DFT results

compound	system	method	remark	Zn 2p3/2 CLS relative to the substrate component [eV]	initial-state term of ΔE$_B$(Zn 2p3/2) relative to the substrate line [eV]
hydroxyl-covered wurtzite-type ZnO(0001) bearing 5.6 bridge-bonded OH groups per square nanometer	surface Zn atom (bonded to 3 O, and to N of the adsorbate; 1.1 Å below the adsorbate-free surface's top heavy atom; one of 2 alike) beside the adsorbed product of the step O-H* + ZrCp(NMe2)3 → O-Zr(C5H5)(NMe2)2* + HNMe2, coverage 0.92 per nm²	r²SCAN ΔSCF on r²SCAN+rVV10 geometries	its lab check passed, but had no case like this; the slab has an unscreened polarization field; the slab's own field lowers the top's lines by roughly 0.2 eV against the substrate's; the product may have lower forms	0.04	0.10